Simulation summary

## calcium lead tin telluride CaPb2SnTe4 (P2/m)
r2SCAN results
lattice constant a: 7.929 Å
lattice constant b: 4.567 Å
lattice constant c: 7.934 Å
density: 6.640 g/cm³
mean distance to the nearest neighbour: 3.218 Å
β of the conventional cell: 109.4 °

## Fe5Co7 intermetallic (P3m1)
PBEsol results
remark: doubtful
lattice constant a: 2.444 Å
lattice constant c: 23.86 Å

## ordered Hf0.6Ti0.4S2 (C2/m)
r2SCAN+D3(BJ) results
lattice constant a: 13.15 Å
lattice constant b: 3.549 Å
lattice constant c: 13.55 Å
density: 5.002 g/cm³
mean distance to the nearest neighbour: 2.467 Å
β of the conventional cell: 92.56 °

## Pt3In intermetallic (P6_3/mmc)
r2SCAN results
lattice constant a: 5.703 Å
lattice constant c: 4.618 Å
density: 17.88 g/cm³
mean distance to the nearest neighbour: 2.815 Å
shortest distance between two atoms: 2.803 Å
expt.: Pt3In (yixunite, Pm-3m): density = 18.33 g/cm³ (given as specific gravity)

## Cd3Hg3S2Te4 (Pm), Cl_Te (site 2 of 4), 1 of 8 replaced
r2SCAN results
lattice constant a: 7.730 Å
lattice constant b: 4.515 Å
lattice constant c: 11.18 Å
mean distance from the doped site to its 4 nearest neighbours: 3.153 Å
change in volume per atom: 1.561 %

## L10 NiCu (P4/mmm), Pd_Ni, 1 of 16 replaced
r2SCAN results
lattice constant a: 2.485 Å
lattice constant c: 3.583 Å
mean distance from the doped site to its 12 nearest neighbours: 2.553 Å
change in volume per atom: 1.500 %

## hafnium platinum silicide HfPtSi (Pnma), Sc_Hf, 1 of 8 replaced
r2SCAN results
lattice constant a: 6.567 Å
lattice constant b: 3.892 Å
lattice constant c: 7.526 Å
mean distance from the doped site to its 15 nearest neighbours: 3.037 Å
change in volume per atom: 0.195 %

## Cd5Zn5S8Se2 (Cm)
r2SCAN results
lattice constant a: 28.94 Å
lattice constant b: 3.988 Å
lattice constant c: 8.034 Å

## NiAl2 (I4/mmm), Si substituting for Al (10-fold site), 1 in 20
r2SCAN results
lattice constant a: 3.989 Å
lattice constant c: 11.13 Å
mean distance from the doped site to its 10 nearest neighbours: 2.647 Å
change in volume per atom: -0.881 %

## B1 AlN, Ge_N, 1 of 27 replaced
r2SCAN results
lattice constant a: 4.093 Å
mean distance from the doped site to its 6 nearest neighbours: 2.225 Å
change in volume per atom: 4.467 %

## InAlPSb (P3m1)
r2SCAN results
lattice constant a: 4.245 Å
lattice constant c: 14.05 Å

## In4Ga2As3Sb3 (P1), Cd_Ga (next to 1 As and 3 Sb), 1 of 6 replaced
r2SCAN results
lattice constant a: 4.369 Å
lattice constant b: 8.794 Å
lattice constant c: 9.802 Å
mean distance from the doped site to its 4 nearest neighbours: 2.745 Å
change in volume per atom: 0.425 %